Computed values

| Crystal | Symmetry | Method | Enthalpy of mixing ΔH_mix from the P2/m end members Rb2YScSe4 and Rb2YScS4 [meV atom⁻¹] |
|---|---|---|---|
| Rb2YScSe2S2 | P2/m, #10 | LDA | 5.085 |
| Rb2YScSe3S | Pm, #6 | LDA | 1.146 |